| compound | system | theory | remark | mean harmonic wavenumber weighted by IR intensity [cm^-1] | harmonic wavenumber with deuterium substituted for hydrogen [cm^-1] |
|---|---|---|---|---|---|
| α-quartz SiO$_2$(10$\bar{1}$0) with 7.6 vicinal silanols per nm² | band of the rock of CH3 bonded to Si (the highest in wavenumber of 3 such; 3 modes per cell) at the reacting site after the step O-H* + SiMe3(NMe2) → O-SiMe3* + HNMe2, 1.3 nm² surface cell | r2SCAN+rVV10 | such values missed their lab check in r2SCAN+rVV10; the product may have lower forms | 865 | 753 |